PBEsol run on Rb2NiAs2 (Cmcm), neutral Ni-on-As antisite, 30-atom cell finished: computed gap between filled and empty levels = 0.000 eV
SG4 run on intermetallic YZnSn₂, (100) thin film, about 9 Å thick, with Ge for the outermost Sn finished: density of states within about 0.2 eV of the Fermi level = 0.469 states/eV per atom
HSE06 run on ordered In₀.₈Al₀.₂P₀.₈Sb₀.₂(112̄0) surface (Cm, No. 8), 4.2 Å film finished: computed smallest direct gap = 2.484 eV
AM05 run on As₂CuIn₃Se₂ (P4̄m2, No. 115), neutral As vacancy, 32-atom cell, from the pure elements (remark: doubtful: it includes the strain energy of another functional's geometry) finished: defect formation energy = 2.22 eV